First-principles data

[DFT (r2SCAN)] CuSnBi in F-43m, at 4.5 GPa: lattice constant a = 6.500 Å, density = 9.461 g/cm³, mean distance to the nearest neighbour = 2.815 Å, shortest distance from Cu to its first shell of neighbours = 2.815 Å, longest distance from Cu to its first shell of neighbours = 2.815 Å, change in volume = -5.613 %
[DFT (r2SCAN)] Au5W in Cmmm, orthorhombic: lattice constant a = 4.341 Å, lattice constant b = 11.94 Å, lattice constant c = 3.986 Å, density = 18.78 g/cm³, mean distance to the nearest neighbour = 2.782 Å
[DFT (r2SCAN)] ordered In0.5Al0.5P in Pmm2, orthorhombic: lattice constant a = 4.014 Å, lattice constant b = 4.014 Å, lattice constant c = 17.08 Å, density = 3.689 g/cm³, mean distance to the nearest neighbour = 2.436 Å
[DFT (r2SCAN)] Ag5MgSr in I-4m2, tetragonal, +1.5% axial strain in the [001] direction: lattice constant a = 7.236 Å, lattice constant c = 5.568 Å, density = 7.419 g/cm³, mean distance to the nearest neighbour = 2.846 Å, shortest distance from Sr to its first shell of neighbours = 3.133 Å, longest distance from Sr to its first shell of neighbours = 3.419 Å